Computed values

- BaCaGeS4 (P21/m), under uniaxial strain of -3% in the [100] direction, other dimensions fixed: vdW-DF3-opt2 calculated minimum direct band gap 2.572 eV
- Ni-Cu-Ga compound Ni$_{2}$CuGa (P4/mmm): WC (remark: doubtful) mean carrier speed at the Fermi energy 4.012 10⁵ m/s